DFT results

When Ba<sub>2</sub>Rh<sub>2</sub>Sn intermetallic (space group Immm) is calculated with r²SCAN, the volume per atom is 27.0 Å³/atom.